[DFT-r2SCAN] Hf₂Ta₃Sb₄ [Cm, No. 8]: density of states within about 0.2 eV of the Fermi energy = 0.552 states/eV per atom
[LAK] SrMg₂InGe [I4mm, No. 107] (remark: doubtful: it includes the strain energy of another functional's geometry): heat of formation = -0.4 eV per atom
[rev-vdW-DF2] SbS₂ [C2/m, No. 12], +3% isotropic strain within the (001) plane: calculated band gap E_g = 0.8 eV
[vdW-DF2] Hf₂TaVS₈ [P3m1, No. 156], cell parameters taken from Hf₂TaZrS₈ (remark: doubtful): net magnetization = 0.1 μB per atom
[HISS] C₁₀H₈As₃O₆V [C2, No. 5] (remark: doubtful): directionally averaged hole effective mass (harmonic mean) = 2.972 m_0
[HSE06+D3(BJ)] zirconium disulfide [P6₃mc, No. 186]: calculated minimum vertical band gap = 2.227 eV, Hill shear modulus = 27.85 GPa, Young's modulus E in the Hill approximation = 69.51 GPa, elastic tensor component C11 = 150.4 GPa, elastic tensor component C12 = 30.88 GPa, elastic tensor component C13 = 13.80 GPa
[r2SCAN+D3(BJ)] Hf4ZrS6Se4 [P3m1], at 0.5 GPa: average electron effective mass = 0.62 m_0
[DFT-PBEsol] Ba₄CaTe₅ [R3̄m, No. 166], +3% isotropic strain within the (0001) plane: atomic volume = 41 A^3/atom